Computed values

| compound | symmetry | lab value | functional | result |
|---|---|---|---|---|
| hexagonal HgMo3Te2Se4 | P-6m2 | - | r2SCAN+rVV10 | density 7.66 g/cm³; energy above competing phases 32 meV/atom; cohesive energy 3.94 eV/atom |
| SnO2 | P42/mmc | SnO2 (tetragonal, P42/mnm): density = 6.85 g/cm³ (298 K), cohesive energy = 4.7372 eV per atom (0 K) | r2SCAN+rVV10 | density 2.95 g/cm³; energy above competing phases 862 meV/atom; cohesive energy 4.15 eV/atom |
| hexagonal Ti3NbN4 | P63/mmc | - | linear response in r2SCAN | electron-phonon coupling λ 0.88 |
| tetragonal As2TeO8 | P41 | - | HSE06 hybrid DFT | theoretical least direct gap 3.55 eV |